Q: What does DFT (PBEsol) give for O8Se3Te (C2, monoclinic)?
A: The total (electronic + ionic) dielectric constant is 42.2.

Q: What does r2SCAN meta-GGA give for a bismuth substitutional on selenium in Hf2N2Se (Immm, orthorhombic) (1 in 5)?
A: The net μ_spin per cell is 1 Bohr magnetons and the maximum site-projected spin moment is 0.359 Bohr magnetons.

Q: What does HSE06 hybrid DFT give for the (110) surface of AgCuIn2Bi2 (F222) (4.8 Å film)?
A: The computed energy band gap is 0.00 eV.

Task: estimate the DFT (PBEsol) result for a (10-10)-oriented hexagonal NiS surface (11.8 Å film).
Answer: average DOS within approximately ±0.2 eV of the Fermi level 0.683 states/eV per atom

Task: estimate the MS1 result for the Hf-Pt-Pd-Cu compound HfPtPdCu (I-4m2, tetragonal).
Answer: average DOS within approximately ±0.4 eV of the Fermi level 0.350 states/eV per atom

Q: What does r²SCAN+rVV10 give for a vanadium substitutional on zirconium in ordered Zr0.5Ti0.5Te2 (P2/m, monoclinic) (1 in 4)?
A: The average DOS within approximately ±0.4 eV of the Fermi level is 0.377 states/eV per atom, the spin polarization P close to the Fermi level is 28.91 %, the net μ_spin per cell is 2.288 Bohr magnetons and the maximum site-projected spin moment is 2.124 Bohr magnetons.

Q: What does SevenNet-l3i5 (machine-learned potential) give for the V-Al-Sn compound V12AlSn3 (Fm-3, cubic)?
A: The V/N is 15.0 Å³/atom.

Task: estimate the HSE06 hybrid DFT result for Nb4GeC2Sb (P-6m2).
Answer: average DOS within approximately ±0.2 eV of the Fermi level 0.431 states/eV per atom

Q: What does HSE06 hybrid DFT give for the (100) facet of W-Ru-Pt compound W2RuPt (I4/mmm, tetragonal) (3.9 Å film) (remark: doubtful: it includes the strain energy of another functional's geometry)?
A: The surface energy per unit area is 3.26 J/m².

Q: What does HSE06+D3 give for Re2STe3 (P-1)?
A: The computed energy band gap is 0.89 eV.

Q: What does r2SCAN meta-GGA give for the Ba-Sr-Ca compound Ba4Sr4Ca5 (I4/m, tetragonal)?
A: The V/N is 54.1 Å³/atom.

Task: estimate the HSE06 hybrid DFT result for a tin substitutional on gallium (10-fold site) in La-Ga-Al compound La3Ga3Al8 (Immm, orthorhombic) (1 in 9).
Answer: average DOS within approximately ±0.4 eV of the Fermi level 0.298 states/eV per atom

Task: estimate the CAM-B3LYP result for an antimony substitutional on nitrogen (site 1 of 6) in Sc4InAlN6 (scandium indium aluminum nitride) (Pmm2, orthorhombic) (1 in 24).
Answer: computed max. energy gap near EF 4.378 eV and computed energy separation between the highest filled and lowest empty states 4.378 eV

Task: estimate the r2SCAN meta-GGA result for MgAg2SiSSe3 (Cm).
Answer: a-axis length 7.999 Å, unit cell dimension b 8.097 Å and unit-cell edge length c 7.182 Å

Q: What does r²SCAN-L give for a tin substitutional on gallium (8-fold site) in Ti-V-Ga compound Ti4VGa3 (I4/mmm, tetragonal) (1 in 12) (remark: doubtful: it includes the strain energy of another functional's geometry)?
A: The substitution energy is 0.56 eV.

Task: estimate the DFT (PBEsol) result for the (0001) surface of Ni3Au2In2 (R-3m) (6.7 Å film).
Answer: surface energy per unit area 1.34 J/m²

Q: What does DFT (PBEsol) give for the (100) facet of Hf-Ti-Al compound HfTi2Al2 (P4/mbm, tetragonal) (14.7 Å film)?
A: The average DOS within approximately ±0.2 eV of the Fermi level is 1.136 states/eV per atom.

Q: What does r²SCAN+D3(BJ) give for Ta substituting for Zr (next to 4 S and 2 Se) in ZrSSe (Pm) (1 in 8) (remark: doubtful)?
A: The net μ_spin per cell is 0.997 Bohr magnetons and the maximum site-projected spin moment is 0.355 Bohr magnetons.

Q: What does r2SCAN meta-GGA give for neutral zinc on the indium site in Au-Zn-In compound Au2Zn2In (I4/mmm, tetragonal) (25-atom cell, from the pure elements)?
A: The E_form is 0.45 eV.

Q: What does vdW-DF-C09 give for Ca substituting for Ba in BaHOI (Pnma) (1 in 8) (remark: doubtful: it includes the strain energy of another functional's geometry)?
A: The substitution energy is 0.37 eV.

Task: estimate the PBEsol+SOC result for a cadmium substitutional on phosphorus in Mg2N3P (Cmc2_1, orthorhombic) (25% Cd).
Answer: net μ_spin per cell 2.997 Bohr magnetons, maximum site-projected spin moment 0.531 Bohr magnetons and largest magnitude of the atomic orbital moment μL 0.006 Bohr magnetons

Task: estimate the HSE12 result for the Ru-Ni-Pt-Pd compound Ru2Ni3Pt5Pd2 (Imm2, orthorhombic) (remark: doubtful: the cells may be in different spin or electronic states, so their differences needn't come from the stated change).
Answer: average DOS within approximately ±0.4 eV of the Fermi level 0.443 states/eV per atom

Task: estimate the HSE06 hybrid DFT result for an indium substitutional on mercury in HgS (mercury sulfide) (P4_2/mnm, tetragonal) (1 in 16).
Answer: computed max. energy gap near EF 0.472 eV and computed energy separation between the highest filled and lowest empty states 0.000 eV
When undoped HgS (α (cinnabar, hexagonal), P3121) is measured, the band gap is 2.0 eV.

Q: What does HSE06 hybrid DFT give for a hafnium substitutional on zirconium in C3N3Nb2Zr4 (C2/m, monoclinic) (1 in 12) (remark: doubtful: it includes the strain energy of another functional's geometry)?
A: The substitution energy is -0.02 eV.